With GGA-PBEsol, we obtain for Co$_2$NiRu in P4/mmm, tetragonal a formation energy from the elements of 0.15 eV/atom.
Calculations on SnFe$_2$BaO$_6$ in R3, rhombohedral with SCAN (remark: doubtful: it includes the strain energy of another functional's geometry) yield a formation energy from the elements of -2.02 eV/atom.
Calculations on BiScLa₂O₆ in Fm-3m, no. 225 with MACE-MPA-0 (machine-learned potential) yield a formation energy from the elements of -2.59 eV/atom.
With GGA-PBEsol, we obtain for Sn$_4$Se$_5$S$_3$ in Cm, monoclinic a formation energy from the elements of -0.37 eV/atom.
With GGA-PBEsol, we obtain for NbCu$_3$Se$_3$S in R3m, rhombohedral a formation energy from the elements of -0.53 eV/atom.
Calculations on CaSrLi$_8$B$_4$O$_{12}$ in P2/m, monoclinic with GGA-PBE yield a formation energy from the elements of -2.45 eV/atom.
In the lab, InN (P63mc) shows a formation enthalpy of -21 kJ/mol (wurtzite, 298 K). Calculations on wurtzite indium(III) nitride in P6$_3$mc, hexagonal with MS2 (remark: doubtful: it includes the strain energy of another functional's geometry) yield a formation energy from the elements of 0.06 eV/atom.
Calculations on Al$_2$BiLaO$_6$ in P4$_2$/mcm, tetragonal with DFT-LDA yield a formation energy from the elements of -2.96 eV/atom.
Calculations on Sn$_2$CGe in Cm, monoclinic with GGA-PBEsol yield a formation energy from the elements of 0.55 eV/atom.
With RPBE, we obtain for BiCuAuAg in P3m1, trigonal (remark: doubtful: it includes the strain energy of another functional's geometry) a formation energy from the elements of 0.27 eV/atom.
Calculations on MnCo$_6$O$_8$ in R-3m, rhombohedral with GGA-PBE (remark: doubtful) yield a formation energy from the elements of -0.83 eV/atom.
Calculations on TiSn$_3$S$_5$Se$_3$ in P3m1, trigonal with r2SCAN+SOC (remark: doubtful: it includes the strain energy of another functional's geometry) yield a formation energy from the elements of -0.67 eV/atom.
Calculations on PdCo$_2$Si$_6$ in Immm, orthorhombic with PW91 yield a formation energy from the elements of -0.33 eV/atom.
Calculations on TaSi$_3$C$_4$ in P3m1, trigonal with revPBE (remark: doubtful: it includes the strain energy of another functional's geometry) yield a formation energy from the elements of -0.13 eV/atom.
With r²SCAN, we obtain for Al$_3$GaO$_6$ in Cm, monoclinic a formation energy from the elements of -3.04 eV/atom.
Calculations on Sr2ZrNbO6 in P4/mmm with MACE-MPA-0 (machine-learned potential) yield a formation energy from the elements of -3.11 eV/atom.
With LAK, we obtain for SnRuSr$_2$O$_6$ in P4/mmm, tetragonal (remark: doubtful: it includes the strain energy of another functional's geometry) a formation energy from the elements of -2.31 eV/atom.
With GGA-PBE, we obtain for PtZnSe$_2$ in P-3m1, trigonal a formation energy from the elements of -0.18 eV/atom.
Calculations on Pd$_3$Co$_5$Fe$_2$ in P3m1, trigonal with WC (remark: doubtful: it includes the strain energy of another functional's geometry) yield a formation energy from the elements of 0.11 eV/atom.
With r²SCAN, we obtain for Zn$_2$HgCdS$_4$ in P3m1, trigonal (P3m1 chemical order, 30% hetero-pairs) a formation energy from the elements of -0.70 eV/atom.
Calculations on Mg$_3$SeTe$_2$ in I-4m2, tetragonal with GGA-PBEsol yield a formation energy from the elements of -0.94 eV/atom.
Calculations on Cd$_6$SSe$_2$Te$_3$ in P3m1, trigonal with r²SCAN yield a formation energy from the elements of -0.63 eV/atom.
With SCAN, we obtain for CdPb$_3$S$_2$Te$_2$ in P4/mmm, tetragonal (remark: doubtful: it includes the strain energy of another functional's geometry) a formation energy from the elements of -0.38 eV/atom.
Calculations on HfBrCl in P4/nmm, tetragonal with GGA-PBEsol (remark: doubtful: it includes the strain energy of another functional's geometry) yield a formation energy from the elements of -0.76 eV/atom.